Calculated properties

Calculations on HfCl4 adsorbed on (0001) face of beta-Si3N4 carrying 6.0 silicon-hydrogen bonds and 6.0 NH groups per square nanometre (surface cell area 1.50 nm²) with HSE06-D3(BJ)//r2SCAN+rVV10 (remark: not checked against measurements) yield an energy of molecular adsorption, with negative values meaning bound of -0.89 eV.
Calculations on polar orthorhombic (Pca21) HfO2 with Al on 6.25% of the cation sites and compensating vacancies on 1.56% of the O sites ((001) film at -1% biaxial strain, one quasi-random Hf30Al2O63 cell, uniform polarization reversal through the tetragonal structure) with r2SCAN+rVV10 (remark: the tetragonal structure is distorted) yield a cell volume per cation at the saddle point of 32.51 Å³ and a calculated band gap (at the transition state) of 4.38 eV.